low-cristobalite SiO2 (101) facet terminated by single silanols at 4.9/nm², O atom (in a molecule with no bond to the surface; bonded to C; accepting 2 H bonds from O) of intact adsorbed acetylacetone (enol), coverage 0.61 per nm² | r2SCAN on r2SCAN+rVV10 geometries | Bader atomic charge q(O) in the electronic ground state: -1.20 e | Bader charge on core-ionised O, counting the hole's positive charge: -0.71 e | screening electrons gained by the adsorbate with the core hole (Bader count, which overstates charge transfer): 0.08
amorphous Al2O3 with a surface OH density of 7.2 nm⁻², surface O atom (bonded to H and Al, and to Al of the adsorbate; 0.1 Å below the adsorbate-free surface's top heavy atom) beside intact adsorbed AlMe2Cl, coverage 0.90 per nm² | r2SCAN on r2SCAN+rVV10 geometries (remark: one small patch, and a learned potential made the glass; the surface is metastable, as it has a lower form; a bond of the surface opens) | Bader atomic charge q(O) in the electronic ground state: -1.53 e | Bader charge on core-ionised O, counting the hole's positive charge: -1.05 e
m-hafnium oxide, rhodium interstitial (Rh_i), charge +1, atom: O with 1 Rh at 2.04 Å and 3 Hf at 2.10 to 2.21 Å, 2.0 Å from the defect | r²SCAN | ground-state q_Bader(O): -1.23 e | change in O Bader charge relative to the perfect crystal: 0.06 e